Computed values

| crystal | symmetry | system | method | remark | work function [eV] |
|---|---|---|---|---|---|
| AlNbC2 | R-3m | (11-20) surface, 9.3 Å film | mBEEF | - | 4.40 |
| CuAg(001) surface | Cmmm | thickness t = 4.1 Å | r²SCAN | doubtful | 4.27 |
| Hf2Ni3CuAl2 | P3m1 | (11-20) surface, 4.1 Å film | LDA | - | 4.27 |
| ZrAsS(100) surface | Immm | thickness t = 3.6 Å | MS0 | - | 3.86 |
| Ni7Nb2(001) surface | C2/m | thickness t = 5.9 Å | r2SCAN+rVV10 | - | 5.14 |
| Ni2PtCo3(110) surface | C2/m | thickness t = 9.7 Å | HSE06 | - | 4.48 |
| TiTa2HfSe8 | Cm | two-dimensional crystal, 2L | r2SCAN+SOC | - | 5.09 |
| SnWS4 | - | substitutional Cr on the Sn site (Cr_Sn) in a sheet, 1 out of 6 | GGA-PBEsol | - | 5.82 |
| SnNb(001) surface | Cmcm | thickness t = 11.1 Å | HSE06 | - | 3.66 |
| In2Se | Cmcm | (001) surface, 6.0 Å film | HSE06 | - | 3.22 |
| AlPt2Ba2(10-11) surface | R-3m | thickness t = 15.0 Å | r2SCAN+D3(BJ) | doubtful: the cells may differ in a second way, such as a distortion that only some of them made, so their differences needn't come from the stated change | 2.85 |
| AlWTaTi | - | (110)-oriented film, thickness of about 12 Å, with substitution of the outermost Al by Cu | SOGGA | - | 4.60 |
| anticotunnite magnesium silicide(001) surface | - | thickness t = 12.0 Å | EV93 | - | 3.26 |
| Ir2Si(010) surface | Pnma | thickness t = 4.0 Å | TM | - | 5.13 |
| ULiN2(001) surface | I4_1/amd | thickness t = 16.5 Å | PBEsol+SOC | doubtful | 1.93 |
| Al3ZnTi2(100) surface | Cmmm | thickness t = 3.8 Å | r²SCAN | - | 4.17 |